At the HSE06 hybrid DFT level, the Nb_Si defect in Ni₃Si (trinickel silicide) in Pm3̄m (1 out of 8) (remark: doubtful: it includes the strain energy of another functional's geometry) shows a ΔE_sub of 0.9 eV. According to r2SCAN+rVV10, the Fe_Pt defect (14-fold site) in Ge4 Ni4 Pt3 in P3m1 (1 out of 9) (remark: doubtful) has a ΔE_sub of 0.7 eV. According to HSE06 hybrid DFT, the La_Sr defect in Li1 P1 Sr1 in P6̄m2 (1 out of 8) (remark: doubtful: it includes the strain energy of another functional's geometry) has a ΔE_sub of -0.2 eV. According to r2SCAN meta-GGA, the La_Ba defect (5-fold site) in Al5 Ba5 Si1 in P6̄m2 (1 out of 15) has a ΔE_sub of -0.5 eV. At the HSE06 hybrid DFT level, the Te_Se defect (site 2 of 5) in Mo2 Nb2 S3 Se5 in P3m1 (1 out of 15) (remark: doubtful: it includes the strain energy of another functional's geometry) shows a ΔE_sub of 0.6 eV. According to OFR2, the Bi_Hf defect (13-fold site) in Hf3 Te2 in I4/mmm (1 out of 15) (remark: doubtful: it includes the strain energy of another functional's geometry) has a ΔE_sub of 1.4 eV. According to HSE06 hybrid DFT, the Cd_Au defect in Al3 Au2 Y3 in P31m (1 out of 6) (remark: doubtful: it includes the strain energy of another functional's geometry) has a ΔE_sub of 1.4 eV. At the PET-MAD-S 1.6 (machine-learned potential) level, the Hf_Cu defect in B2 PdCu (1 out of 16) shows a ΔE_sub of -2.4 eV. According to DFT (PBEsol), Pd substituting for Cu in RuIrCuAl in P4mm (1 in 8) has a ΔE_sub of -0.7 eV. At the PET-OMat-S (machine-learned potential) level, the Na_Hf defect in 1T-hafnium ditelluride (1 out of 9) (remark: doubtful: it includes the strain energy of another functional's geometry) shows a ΔE_sub of 2.2 eV. At the HSE06 hybrid DFT level, the Ge_Al defect (site 2 of 2) in Al3 In1 Sc12 in P4/mmm (1 out of 6) shows a ΔE_sub of -0.4 eV. According to r2SCAN+SOC, the Pb_In defect (site 3 of 3) in Ca2 In8 Sn1 in Cmmm (1 out of 24) (remark: doubtful: it includes the strain energy of another functional's geometry) has a ΔE_sub of 0.1 eV. At the HSE06 hybrid DFT level, the Ir_Ge defect in tetragonal germania (1 out of 8) (remark: doubtful: it includes the strain energy of another functional's geometry) shows a ΔE_sub of 3.1 eV. According to PET-OMAD-S (machine-learned potential), the In_Ag defect in Ag2 Au3 Bi3 in P6₃/mcm (1 out of 8) has a ΔE_sub of -0.4 eV. According to TM, the Pd_Ru defect (next to 8 Ru and 4 Ti) in Ru6 Ta1 Ti1 in P4/mmm (1 out of 24) (remark: doubtful: it includes the strain energy of another functional's geometry) has a ΔE_sub of -0.1 eV. According to HSE06 hybrid DFT, the As_Nb defect in 211 MAX phase Nb₂AlC (1 out of 16) has a ΔE_sub of 4.7 eV. According to HSE06 hybrid DFT, the Ga_Ge defect (site 3 of 3) in Ge3 Si1 in Pmc2₁ (1 out of 24) (remark: doubtful: it includes the strain energy of another functional's geometry) has a ΔE_sub of 0.5 eV. According to BEEF-vdW, the Cu_Mn defect in Ge1 Mn1 Na2 O4 in Pc (1 out of 4) (remark: doubtful: it includes the strain energy of another functional's geometry) has a ΔE_sub of 2.7 eV. According to r2SCAN meta-GGA, the C_N defect in N1 O2 Ti1 Y1 in I2₁2₁2₁ (1 out of 8) has a ΔE_sub of 4.3 eV. At the vdW-DF2 level, the Nb_Mo defect (site 1 of 2) in α-nickel molybdate (1 out of 4) (remark: doubtful: it includes the strain energy of another functional's geometry) shows a ΔE_sub of -1.1 eV. At the r2SCAN meta-GGA level, the H_N defect (next to 3 Hf and 3 Zr) in Hf2 N2 Zr1 in R3m (1 out of 14) shows a ΔE_sub of 3.8 eV. According to r2SCAN meta-GGA, the Pd_Cu defect in Ca4 Cu1 in Pm3̄m (1 out of 8) (remark: doubtful) has a ΔE_sub of -1.6 eV. According to SevenNet-0 (machine-learned potential), the Sn_Cd defect in CsCl-type TmCd in Pm3̄m (1 out of 16) has a ΔE_sub of -0.8 eV. According to vdW-DF2, the Si_P defect in Ag2 Cu1 P1 S4 in I4̄ (1 out of 4) has a ΔE_sub of -1.1 eV.